Calculations on the reaction Si-CH3 + CH3OH → Si-OCH3 + CH4 of one molecule with one Si-CH3 bond in porous low-k organosilicate glass (SiCOH) with two methyl groups per three Si atoms (simulated as Si27C18O45H54) (a single 1.84 Å bond, picked for its low TS energy, between the attacked Si (bound to 3 O, 1 C) and the leaving C (bound to 3 H, 1 Si, angles to the bond 110°, 111°, 111°)) with r2SCAN on r2SCAN+rVV10 geometries (remark: not checked against measurements; the glass is a bond-switching model) yield an energy of the molecule beside the bond before it reacts (relative to the free gas and the empty glass) of -0.30 eV. Calculations on the reaction Ge-Ge + CH3OH → Ge-OCH3 + H-Ge of one molecule with one Ge-Ge bond in vitreous GeSe (cleaving one typical 2.47 Å bond, attacked Ge center with 2 Se and 2 Ge ligands, leaving Ge with 2 Se and 2 Ge, angles to the bond at the leaving atom 91°, 102° and 151°) with PBE0-D3(BJ) on r2SCAN+rVV10 geometries (remark: not checked against measurements; a learned potential made the glass) yield an energy of the molecule beside the bond before it reacts (relative to the free gas and the empty glass) of -0.69 eV. Calculations on the reaction Nb-O + CH3OH → Nb-OCH3 + H-O of one molecule with one Nb-O bond in amorphous Nb2O5 (at one 1.8 Å bond picked for a low product, with the attacked Nb bonded to 5 O, and the leaving O to 2 Nb at an angle of 142° to the bond) with PBE0-D3(BJ) on r2SCAN+rVV10 geometries (remark: not checked against measurements; a learned potential made the glass; other bonds change too; the search is unsure in glasses with a metal) yield an energy of the molecule beside the bond before it reacts (relative to the free gas and the empty glass) of -0.28 eV. Calculations on the reaction Ge-Se + HF → Ge-F + H-Se of one molecule with one Ge-Se bond in amorphous GeSe2 (at one 2.41 Å bond picked as typical, with the attacked Ge bonded to 4 Se, and the leaving Se to 2 Ge at an angle of 103° to the bond) with r2SCAN on r2SCAN+rVV10 geometries (remark: not checked against measurements; a learned potential made the glass; includes a lasting rearrangement of the glass) yield an energy of the molecule beside the bond before it reacts (relative to the free gas and the empty glass) of -0.15 eV. With rev-vdW-DF2 on r2SCAN+rVV10 geometries, we obtain for the reaction Hf-O + H2 → Hf-H + H-O of one molecule with one Hf-O bond in vitreous Hf2Si2O5N2 (one representative bond, d(Hf–O) = 2.11 Å, attacked Hf bound to 4 O + 2 N, leaving O to 1 Si + 2 Hf, angles to the bond at O = 97°, 100°) (remark: not checked against measurements; a learned potential made the glass; other bonds change too; the search is unsure in glasses with a metal) an energy of the molecule beside the bond before it reacts (relative to the free gas and the empty glass) of 0.45 eV. Calculations on the reaction B-O + HBr → B-Br + H-O of one molecule with one B-O bond in borophosphosilicate glass (Si28B6P4O75, B:P:Si = 3:2:14) (at one 1.38 Å bond of the attacked BO3 unit, selected for low transition-state energy, the leaving O bridging 1 B and 1 Si at an angle of 127°) with r2SCAN+rVV10 (remark: not checked against measurements; the glass is a bond-switching model) yield an energy of the molecule beside the bond before it reacts (relative to the free gas and the empty glass) of -0.54 eV. With r2SCAN+rVV10, we obtain for the reaction Si-O + HCl → Si-Cl + H-O of one molecule with one Si-O bond in ordinary-density a-SiO2 constructed with a bond-switching algorithm (attack at the Si of one SiO4 unit, 1.63 Å bond picked for low final-state energy, leaving O shared by 2 Si with a bridging angle of 130°) (remark: not checked against measurements; the glass is a bond-switching model) an energy of the molecule beside the bond before it reacts (relative to the free gas and the empty glass) of -0.33 eV.